When Li2CoBr4 [Cmmm] is calculated with r²SCAN+U, the spin polarisation of a current along its best direction is 0.0 %, the largest altermagnetic splitting is 0.00 eV and the mean altermagnetic splitting is 0.000 eV.

When Co(OH)F [Pmn21] is calculated with r²SCAN+rVV10, the spin polarisation of a current along its best direction is 0.0 %.

When Na2VBr2Cl2 [Cmmm] is calculated with r²SCAN+U, the spin polarisation of a current along its best direction is 0.0 %, the largest altermagnetic splitting is 0.00 eV and the mean altermagnetic splitting is 0.000 eV.

We ran r2SCAN on RbCuCrF6 [C2] and found that its spin polarisation of a current along its best direction is 0.0 %, its largest altermagnetic splitting is 0.00 eV and its mean altermagnetic splitting is 0.000 eV.

We ran r²SCAN+U+rVV10 on CdNi2O4 [I41/amd] and found that its spin polarisation of a current along its best direction is 0.0 %, its largest altermagnetic splitting is 0.00 eV, its mean altermagnetic splitting is 0.000 eV and its lead of the best altermagnetic order over the best other is -2.0 meV per magnetic atom.

We ran r2SCAN on Mn2OCl2 [F222] and found that its spin polarisation of a current along its best direction is 0.0 %, its largest altermagnetic splitting is 0.00 eV, its mean altermagnetic splitting is 0.000 eV and its lead of the best altermagnetic order over the best other is -10.6 meV per magnetic atom.

We ran r²SCAN+U on Mn2O(PO4) [C2/c] and found that its spin polarisation of a current along its best direction is 0.0 %, its largest altermagnetic splitting is 0.00 eV, its mean altermagnetic splitting is 0.000 eV and its lead of the best altermagnetic order over the best other is -0.2 meV per magnetic atom.

We ran r2SCAN on Mn2OTe [P4/mmm] and found that its spin polarisation of a current along its best direction is 0.0 %, its largest altermagnetic splitting is 0.00 eV, its mean altermagnetic splitting is 0.000 eV and its lead of the best altermagnetic order over the best other is -55.9 meV per magnetic atom.

When VF2 [P42/mnm] is calculated with r²SCAN+U, the spin polarisation of a current along its best direction is 0.0 %, the largest altermagnetic splitting is 0.00 eV, the mean altermagnetic splitting is 0.000 eV and the lead of the best altermagnetic order over the best other is -4.4 meV per magnetic atom.

When NaCu2F6 [P41] is calculated with r2SCAN, the spin polarisation of a current along its best direction is 0.0 %, the largest altermagnetic splitting is 0.00 eV, the mean altermagnetic splitting is 0.000 eV and the lead of the best altermagnetic order over the best other is -2.5 meV per magnetic atom.

We ran r²SCAN+U on MoP2O7 [Pa-3] and found that its spin polarisation of a current along its best direction is 0.0 %, its largest altermagnetic splitting is 0.00 eV, its mean altermagnetic splitting is 0.000 eV and its lead of the best altermagnetic order over the best other is -0.9 meV per magnetic atom.

We ran r2SCAN on pyrite-type MnS2 and found that its spin polarisation of a current along its best direction is 0.0 %, its largest altermagnetic splitting is 0.00 eV, its mean altermagnetic splitting is 0.000 eV and its lead of the best altermagnetic order over the best other is -3.2 meV per magnetic atom.